Computed values

With LAK on r2SCAN geometries, we obtain for a Zn atom (bonded to 4 O; 2.39 Å from the defect) at interstitial H (charge -1; as a hydroxyl; nearest metals Zn at 2.4 Å, Zn at 2.6 Å, In at 2.8 Å, Zn at 3.2 Å and In at 3.3 Å) in amorphous InGaZnO4 of low density (5.53 g/cm³) (remark: such values missed their lab check; a learned potential made the glass; metals trap two of the electrons, and in HSE06 such forms are almost never as stable as charge +1) an electric quadrupole interaction constant C_Q(⁶⁷Zn) of 12.5 MHz.